Simulation summary

HSE06-D3(BJ)//r²SCAN+rVV10 with a ωB97M-V cluster correction gives the etch step (*Si)(*SiH)SiF2 + HF(g) → (*SiH)SiF3 + *SiH (HF breaking the Si-Si back bond; once the site has reacted with 1 HF) on H-terminated Si(110) (one H per surface Si atom) (simulation cell of 1.25 nm²) (remark: not checked against measurements) an adsorption energy of the pre-reaction complex (negative if exothermic) of -0.24 eV and a reaction energy from separated reactants to product of -2.03 eV.